DFT results

Task: estimate the TM result for the point defect Sn$_{\mathrm{Sb}}$ (site 1 of 3) in ordered AlAs$_{0.5}$Sb$_{0.5}$ (Cm, #8) (1 in every 8 substituted) (remark: doubtful: it includes the strain energy of another functional's geometry).
Answer: substitution energy E$_{sub}$ 0.42 eV

Q: What does PBEsol give for Ga substituting for Sn in SnZnCrSe4 (Imma) (1 in 4)?
A: The substitution energy E$_{sub}$ is -0.61 eV.